DFT-HSE06 run on N_O in a-InGaZnO₄, at an O site originally bonded to Ga at 1.93 Å, Zn at 1.95 Å, Ga at 1.97 Å (remark: a learned potential made the glass; not checked against measurements, and a related check on crystals missed; a single hole may be bound too weakly; one site in one model; includes a lasting rearrangement of the glass) finished: donor ionization energy (0/+1) = 0.96 eV, charge-state transition level (0/+1) referenced to the VBM = 1.70 eV